NaAcPH in P4/nmm by HSE06 => atomic volume 20.8 Å³/atom